First-principles data

We ran PBEsol on B2 CoAl (ε_[001] = +1%, uniaxial) and found that its ρ is 6.319 g/cm^3, its mean nearest-neighbour (NN) spacing is 2.448 Å, its smallest first-neighbour distance of cobalt is 2.448 Å, its maximum distance from Co to its first-shell neighbors is 2.448 Å and its average transverse strain is -0.295 %. Experimentally, unstrained CoAl (B2, Pm-3m) has a density of 6.14 g/cm³ (from lattice parameters).
When InW (Pm-3m, #221) is calculated with r2SCAN, the ρ is 13.85 g/cm^3, the mean nearest-neighbour (NN) spacing is 2.855 Å, the mean separation ⟨d⟩ between tungsten and its 8 closest neighbors is 2.855 Å and the mean separation ⟨d⟩ between indium and its 8 closest neighbors is 2.855 Å.
When InB2P3 (I-4m2, #119) is calculated with PBEsol, the ρ is 4.147 g/cm^3, the mean nearest-neighbour (NN) spacing is 2.088 Å, the lattice parameter along the a axis is 3.420 Å, the c-axis lattice parameter is 15.71 Å and the average distance from the B site to its 4 nearest neighbors is 2.019 Å.
We ran PBEsol on PtCu2 (Immm, #71) and found that its ρ is 14.02 g/cm^3, its mean nearest-neighbour (NN) spacing is 2.590 Å, its lattice parameter along the a axis is 2.692 Å, its lattice constant b is 3.602 Å, its c-axis lattice parameter is 7.871 Å and its average distance from the Pt site to its 12 nearest neighbors is 2.625 Å.
When rock salt BaSe (Fm-3m, #225) ((001)-plane biaxial strain: +1%) is calculated with PBEsol, the ρ is 5.008 g/cm^3, the mean nearest-neighbour (NN) spacing is 3.269 Å, the smallest first-neighbour distance of selenium is 3.269 Å, the maximum distance from Se to its first-shell neighbors is 3.312 Å and the perpendicular strain ε⊥ along the (001) normal is -0.291 %. Experiment gives unstrained BaSe (B1, Fm-3m) a density of 5.02 g/cm³.
We ran PBEsol on RbLuTe2 (R-3m) and found that its ρ is 6.136 g/cm^3, its mean nearest-neighbour (NN) spacing is 3.165 Å, its lattice parameter along the a axis is 4.379 Å, its c-axis lattice parameter is 25.20 Å and its average distance from the Te site to its 3 nearest neighbors is 3.026 Å.
When Ir3Cu (P-6m2, #187) is calculated with PBEsol, the ρ is 19.57 g/cm^3, the mean nearest-neighbour (NN) spacing is 2.647 Å, the lattice parameter along the a axis is 2.694 Å, the c-axis lattice parameter is 8.642 Å and the average distance from the Ir site to its 12 nearest neighbors is 2.683 Å.
When Ge5Sn (I-4m2, #119) is calculated with PBEsol, the ρ is 5.399 g/cm^3, the mean nearest-neighbour (NN) spacing is 2.502 Å, the lattice parameter along the a axis is 4.114 Å, the c-axis lattice parameter is 17.51 Å and the average distance from the Sn site to its 4 nearest neighbors is 2.606 Å.
We ran PBEsol on Pb2HgTe3 (P-3m1, #164) and found that its ρ is 8.841 g/cm^3, its mean nearest-neighbour (NN) spacing is 3.127 Å, its lattice parameter along the a axis is 4.468 Å, its c-axis lattice parameter is 10.84 Å and its average distance from the Hg site to its 6 nearest neighbors is 3.056 Å.
When vacancy-ordered double perovskite Cs2SnCl6 (Fm-3m, #225) ((001)-plane biaxial strain: -1%) is calculated with r2SCAN, the ρ is 3.506 g/cm^3, the mean nearest-neighbour (NN) spacing is 2.722 Å, the smallest first-neighbour distance of cesium is 3.665 Å, the maximum distance from Cs to its first-shell neighbors is 3.699 Å and the perpendicular strain ε⊥ along the (001) normal is 0.946 %.
We ran r2SCAN on 3C-SiC (F-43m) and found that its ρ is 3.224 g/cm^3, its mean nearest-neighbour (NN) spacing is 1.886 Å, its lattice parameter along the a axis is 4.355 Å and its closest interatomic contact involving silicon is 1.886 Å. Experimentally, it has a density of 3.21 g/cm³ (β (3C), 293 K) and a = 4.358 Å (β).
When ordered CuI0.75Br0.25 (P-43m, #215) is calculated with PBEsol, the ρ is 5.897 g/cm^3, the mean nearest-neighbour (NN) spacing is 2.505 Å, the lattice parameter along the a axis is 5.860 Å, the mean separation ⟨d⟩ between bromine and its 4 closest neighbors is 2.472 Å and the mean separation ⟨d⟩ between iodine and its 4 closest neighbors is 2.560 Å.
When ScYAlN3 (P3m1) is calculated with PBEsol, the ρ is 5.000 g/cm^3, the mean nearest-neighbour (NN) spacing is 2.209 Å, the lattice parameter along the a axis is 3.178 Å, the c-axis lattice parameter is 7.701 Å and the average distance from the Y site to its 6 nearest neighbors is 2.341 Å.
When cubic CaF2 ((001)-plane biaxial strain: -2%) is calculated with PBEsol, the ρ is 3.341 g/cm^3, the mean nearest-neighbour (NN) spacing is 2.328 Å, the smallest first-neighbour distance of fluorine is 2.328 Å, the maximum distance from F to its first-shell neighbors is 2.328 Å and the perpendicular strain ε⊥ along the (001) normal is 1.196 %. In the lab, unstrained CaF2 (Fm-3m) shows a density of 3.18 g/cm³ (natural).
We ran PBEsol on Ag2BC2 (I4/mmm, #139) and found that its ρ is 6.825 g/cm^3, its mean nearest-neighbour (NN) spacing is 1.764 Å, its lattice parameter along the a axis is 3.078 Å, its c-axis lattice parameter is 12.87 Å and its average distance from the Ag site to its 5 nearest neighbors is 2.363 Å.
When ordered Al0.25In0.75N (P-43m, #215) is calculated with PBEsol, the ρ is 6.298 g/cm^3, the mean nearest-neighbour (NN) spacing is 2.008 Å, the lattice parameter along the a axis is 4.831 Å and the average distance from the In site to its 4 nearest neighbors is 2.155 Å.